r²SCAN run on BaVO₂(AsO₄) (P2₁/c, no. 14), (001) facet, O termination above BaV finished: surface energy σ = 0.6 J/m^2
r²SCAN run on Y₅Ge₃C (P6₃/mcm, no. 193), (101̄0) facet, Ge termination above Y finished: surface energy σ = 1.4 J/m^2
r2SCAN+rVV10 run on SiTe₃ (Pnma, no. 62), (010) facet, Te termination above SiTe finished: surface energy σ = 0.3 J/m^2
r²SCAN run on Fe₂Pd₃Au (P4/mmm, no. 123), (100) facet, half a layer of Fe₂Au termination above 3 Pd finished: surface energy σ = 1.7 J/m^2
r2SCAN+rVV10 run on Ba₂As (I4/mmm, no. 139), (101) facet, half a layer of Ba termination above Ba and As finished: surface energy σ = 0.5 J/m^2
r²SCAN run on LaSeF (P6₃/mmc, no. 194), (0001) facet, half a layer of Se termination above LaF finished: surface energy σ = 0.9 J/m^2
r²SCAN run on La₅Sn₂O₁₂ (C2/m, no. 12), (001) facet, half a layer of La termination above 2 O and La finished: surface energy σ = 0.9 J/m^2
r²SCAN run on ZrHg3 (Pm-3m), (110) surface, ending in half a plane of Hg over ZrHg finished: surface energy σ = 1.0 J/m^2
r2SCAN+U run on Na₄CoO₄ (P1̄, no. 2), (101̄) facet, Na termination above NaO finished: surface energy σ = 0.6 J/m^2
r2SCAN+rVV10 run on Cd₂Sn₂SbP₃ (C2, no. 5), (001) facet, half a layer of Sb termination above Cd finished: surface energy σ = 0.7 J/m^2
r²SCAN run on V₂W₅ (C2/m, no. 12), (311̄) facet, V₂W₅ termination above V₂W₅ finished: surface energy σ = 3.4 J/m^2
r2SCAN+rVV10 run on CuGaTeSe (Cc), (010) surface, ending in GaTeSe over Cu finished: surface energy σ = 0.5 J/m^2
r²SCAN run on VRh₂Zn (Pmmm, no. 47), (010) facet, half a layer of Rh termination above Zn finished: surface energy σ = 2.5 J/m^2
r2SCAN+U run on Gd2Mo2O7 (I41/a), (100) surface, ending in half a plane of O over half a plane of GdMo, half a plane of O and GdMoO3 finished: surface energy σ = 1.4 J/m^2
r²SCAN run on Ca₅Zn₃ (I4/mcm, no. 140), (001) facet, half a layer of Zn termination above 2 Ca finished: surface energy σ = 0.6 J/m^2
r2SCAN+rVV10 run on CdZnSe₂ (P4̄m2, no. 115), (001) facet, half a layer of Zn termination above Se finished: surface energy σ = 0.6 J/m^2